- LiPd₂Sb (Fm3̄m), (1 1 0) surface, 9.0 Å film: DFT-PBE calculated electronic band gap 0.00 eV
- CdSiNSb (P3m1), (112̄0) surface, 7.8 Å film: DFT-HSE06 electron affinity (EA) 3.46 eV
- cubic Mg₂Ge, (3 1 1) surface, 17.3 Å film: DFT (LDA) (remark: doubtful: it includes the strain energy of another functional's geometry) surface energy γ 1.26 J/m²
- Zn2NCl (R3m): PET-OMAD-S+D3(BJ) (machine-learned potential) atomic volume 15.7 Å^3/atom
- B11 TiCu, (1 0 0) surface, 6.2 Å film: DFT-r2SCAN (remark: doubtful: it includes the strain energy of another functional's geometry) surface energy γ 2.26 J/m²
- B20 CoGe: DFT-PBE cell parameter a 4.636 Å [expt.: a = 4.637 Å (FeSi type (B20))]
- Pb2ZrTiO6 (Amm2), (010) surface, 16.0 Å film: DFT-PBEsol surface energy γ 0.79 J/m²
- D019 WIr₃ (P6₃/mmc), Re on the W site, 1 in 6: DFT-r2SCAN cell parameter a 5.514 Å, lattice parameter c 4.402 Å, average distance from the dopant site to its 12 nearest neighbors 2.731 Å, volume change per atom -0.231 %
- NiSb₂ (Pnnm), (0 1 0) surface, 12.8 Å film: DFT-PBE mean nearest-neighbor separation 2.528 Å, slab thickness between the outermost nuclei 11.40 Å, separation of the closest pair of atoms 2.488 Å
- ordered In₀.₂₅Ga₀.₇₅Te₀.₅S₀.₅ (P3m1), neutral Ga vacancy defect (site 2 of 3), 32-atom cell: PBE+D3(BJ) (remark: doubtful: the moment doesn't fit the electron count, so bands are partly filled on this k-mesh) M_tot per cell 0.678 μB, maximum atom-resolved spin moment 0.049 μB
- HfSe₂, I on the Se site in a sheet, under -0.8% of biaxial strain in its plane, 1 in 24: DFT (LDA) (remark: doubtful) work function φ 5.30 eV
- ordered Sn₀.₃₇₅Si₀.₁₂₅Ge₀.₅ (P4̄3m): DFT-PBEsol formation enthalpy 0.05 eV per atom
- Hf2Zr2N3 (R3m), under -0.8% of biaxial strain in the (0001) plane (on the ordered crystal's own axes): DFT-PBE (remark: doubtful) N(E) within ~0.4 eV of EF 0.442 states/eV per atom
- Mg2Mn3AlSe8 (R-3m), Ga substituting for Mg, 1 in 4: SevenNet-0 (machine-learned potential) substitution energy 1.05 eV
- YTaC₂ (R3̄m), (112̄0) surface, 9.7 Å film: PET-OMat-S (machine-learned potential) surface energy γ 2.16 J/m²
- ZrSSe (C2/m), sheet, 2 layers: rev-vdW-DF2 hole effective mass (harmonic mean over directions) 0.213 m0